Simulation summary

Compound, Symmetry, Case, Theory, Remark, Result
Sc3Bi2AgSe8, R3m, -, PBEsol, -, energy of formation -1.02 eV/atom
CaScPt2Ga2, P-3m1, on the lattice of SrScPt2Ga2, r2SCAN+rVV10, -, density of states within about 0.2 eV of the Fermi level 0.578 states/eV per atom
KTlIn2Cl4, P2/m, at the lattice parameters of RbTlIn2Cl4, r2SCAN+rVV10, -, calculated smallest direct gap 2.214 eV
orthorhombic black elemental phosphorus, -, -, r2SCAN+D3(BJ), -, longest distance from P to its first shell of neighbours 2.246 Å
Ta2NbOs3Rh6, C2/m, -, PBEsol, -, longitudinal speed of sound in a polycrystal 5.870 km/s; transverse speed of sound in a polycrystal 3.317 km/s; elastic Debye temperature 451.7 K
Ru2PtNi, P4mm, -, MS1, -, volume 13.0 Å³/atom
PtAg3, Pm-3m, -, PBEsol, -, volume 16.1 Å³/atom
Sc2S2Te, Immm, -, M08-HX, -, calculated band gap 3.90 eV
Ba2SiSe4, P21/m, -, AM05, -, calculated band gap 2.37 eV
ZrSnO4, P212121, -, r2SCAN, -, static permittivity 19.3
La3RuZn2, P4/mmm, -, OFR2, -, volume 24.3 Å³/atom
gadolinium disilicate, C2/m, "biaxial ε_∥ = +0.75%, (100) plane", DD-RSH-CAM, -, calculated band gap 8.19 eV
Hf4IrAu, P4/mmm, +1% uniaxial strain along [001], HSE06, -, "density of states within about 0.2 eV of the Fermi level 0.340 states/eV per atom; energy relative to the unstrained cell 0.431 meV/atom; uniaxial stress, positive in tension 1.052 GPa"
Ag2GaBO4, I-4, "+1.5% biaxial strain in the (001) plane, other dimensions held", MACE-MPA-0+D3(BJ) (machine-learned potential), -, lowest optical phonon at the zone centre (negative if imaginary) 61.08 cm⁻¹
Mg2TaN3, C2/c, -, PBEsol, without LO-TO splitting, top optical phonon 796 cm-1
Ti3SiN2, P63/mmc, -, PBEsol, without LO-TO splitting, top optical phonon 603 cm-1
TaCoNiCu, Pmmm, -, r2SCAN+rVV10, -, density of states within about 0.2 eV of the Fermi level 1.201 states/eV per atom; mean Fermi velocity 2.022 10⁵ m/s
NaRb2TlF6, R-3, -, r2SCAN, -, lattice constant a 6.230 Å; lattice constant c 15.17 Å; density 5.005 g/cm³; mean distance to the nearest neighbour 2.331 Å; shortest distance from Na to its first shell of neighbours 2.244 Å; longest distance from Na to its first shell of neighbours 2.244 Å
TiNbSi4C6, Pmm2, -, LDA, -, density of states within about 0.4 eV of the Fermi level 0.219 states/eV per atom
Cd2GeSiAs4, I-4, at 1.5 GPa, HSE06, without LO-TO splitting, top optical phonon 396 cm-1
Sr4Br3Cl5, Pm, -, r2SCAN+D3(BJ), -, energy of formation -2.79 eV/atom
Na2YScSe4, P2/m, -, MACE-MPA-0 (machine-learned potential), -, volume 24.9 Å³/atom
M'-type gadolinium orthotantalate, -, "biaxial ε_∥ = -2%, (001) plane", HSE06, -, lowest optical phonon at the zone centre (negative if imaginary) 111.8 cm⁻¹
Ru4NiPdAl4, Amm2, -1% uniaxial strain parallel to [001], PBEsol, -, volume 13.1 Å³/atom